When an O vacancy with 2 Al occupying the place of 2 neighboring Hf in the interfacial region of amorphous HfO₂ on amorphous In₂O₃ (a-HfO₂ side of interface 1, d = 0.0 Å) is calculated with TASK (remark: one site in one model; shallow levels aren't counted; the defect moves or rebonds away from this site; a nearby site is lower; a lower state of another sort isn't counted), the stable charge with the Fermi level at the VBM of amorphous In2O3 is 2 e and the stable charge with the Fermi level at the CBM of amorphous In2O3 is 0.00 e.